First-principles data

Calculations on the reaction O-H* + HfCp(OMe)3 → O-Hf(C5H5)(OMe)2* + MeOH (HfCp(OMe)3 = (cyclopentadienyl)trimethoxohafnium) at a full inhibitor layer of bis(dimethylamino)dimethylsilane (bound by SiMe2(NMe2)2 + H* → SiC4H12N* + C2H7N; 1.7 per nm²) on amorphous HfO2 with 6.7 OH per nm² (1.19 nm² cell, gas at 10 Pa) with transition-state theory on HSE06-D3(BJ)//r²SCAN+rVV10 (remark: not checked against measurements; from a constrained structure, not a true saddle; includes a rearrangement of the surface; one patch of a glass that a learned potential made; the top may be a constrained point on the way into the layer; with estimated vibrations) yield a log10 of the net rate per site in s⁻¹, ignoring competing reactions (150 °C) of -5.6, a log10 of the net rate per site in s⁻¹, ignoring competing reactions (250 °C) of -5.7 and a log10 of the net rate per site in s⁻¹, ignoring competing reactions (350 °C) of -5.8.